DFT results

Within DD-PBE0 on HSE06 geometries, the Na_Mg–V_Mg center in rock-salt MgO (charge +1, spin 2, about C2v symmetry, nucleus: Mg with 6 O at 2.00 to 2.23 Å, 4.7 Å from the atom with the most spin, mean of 2 alike) (remark: the isotropic part lacks core polarization) is found to have an A_iso(²⁵Mg) of 1.39 MHz and an anisotropic ²⁵Mg hyperfine coupling constant b (A∥ = a + 2b) of -0.23 MHz.
Within HSE06, the Mg_In–N_O center in bixbyite In2O3 (charge +2, spin 1, on the In site with 6 O at a mean 2.19 Å, about C1 symmetry, nucleus: Mg with 5 O at 1.99 to 2.16 Å and 1 N at 2.33 Å, part of the defect, 2.33 Å from the atom with the most spin) (remark: the isotropic part lacks core polarization) is found to have an A_iso(²⁵Mg) of 1.92 MHz and an anisotropic ²⁵Mg hyperfine coupling constant b (A∥ = a + 2b) of -0.16 MHz.
Within HSE06, the Mg_Ti–V_O center in tetragonal SrTiO3 (charge +1, spin 1/2, on the O site with 4 Sr and 2 Ti at a mean 2.49 Å, about C1 symmetry, nucleus: Mg with 5 O at 1.94 to 2.01 Å, part of the defect, 4.21 Å from the atom with the most spin) (remark: this charge is never the stable one; some of the distortion may be the host's own; the isotropic part lacks core polarization) is found to have an A_iso(²⁵Mg) of -0.01 MHz and an anisotropic ²⁵Mg hyperfine coupling constant b (A∥ = a + 2b) of -0.05 MHz.
Within PBEsol on HSE06 geometries, Fe on Ga's site next to Mg on Ga's site in beta-Ga2O3 in C2/m (charge -1, spin 5/2, on the Ga site with 6 O at a mean 2.00 Å and the Ga site with 6 O at a mean 2.00 Å, about C1 symmetry, nucleus: Mg with 6 O at 2.00 to 2.14 Å, part of the defect, 3.01 Å from the atom with the most spin) (remark: the isotropic part lacks core polarization) is found to have an A_iso(²⁵Mg) of -0.44 MHz and an anisotropic ²⁵Mg hyperfine coupling constant b (A∥ = a + 2b) of -0.18 MHz.